Simulation summary

Compound; Space group; Theory; Spectral extent of optical hyperbolicity [eV]; Absorptive part ε2 of the interband dielectric function averaged from 800 to 2500 nm
Bi2BaSb; P4/mmm; r2SCAN+rVV10; 0.00; 48
V2TaB6; P6/mmm; r²SCAN; 0.00; 46